We ran r2SCAN meta-GGA on SnGa2CuSr (#44) and found that its electron-phonon interaction constant lambda is 0.508 and its electron mean free path at 300 K is 8.112 nm.